First-principles data

TiGeO₄ (Cmmm), (010)-oriented surface, 6.4 Å thick
functional: r2SCAN meta-GGA
electron affinity: 6.0 eV

Ge₂SnN₄ (R3m)
functional: r2SCAN meta-GGA
mean electronic relative permittivity: 6.921
long-wavelength refractive index (mean over directions): 2.631